DFT results

LDA predicts that γ'-molybdenum monocarbide (pressure: 8 GPa) has an electronic density of states near the Fermi level (within about 0.2 eV) of 0.347 states/eV per atom. PET-OMat-S (machine-learned potential) gives Au2In2BiSb (space group P-4m2) (biaxially strained by +3% in the (001) plane) a strain energy E_s of 8.760 meV per atom and an average in-plane stress (tensile positive) of 1.708 GPa. HSE06 predicts that ZnGaAlS2O2 (space group C2) (+1% biaxial strain in the (001) plane) has a V/N of 16.8 Å^3/atom. vdW-DF3-opt2 gives Zr2Co2Cu (space group Immm) a V/N of 15.1 Å^3/atom. MACE-MPA-0 (machine-learned potential) gives BaAgPO4 (space group I-4) a ΔE_f of -2.25 eV/atom. r²SCAN predicts that TaTi3CN (space group Imm2) has a ΔE_f of -1.03 eV/atom. HSEsol predicts that KNaLiVS4 (space group I-4) (at the lattice parameters of KNaLiVSe4) has a calculated lowest direct band-gap energy E_dir of 2.343 eV. HSE06 predicts that LaYTa2O8 (space group P2) (biaxially strained by -2.4% in the (001) plane) has a calculated lowest direct band-gap energy E_dir of 5.898 eV.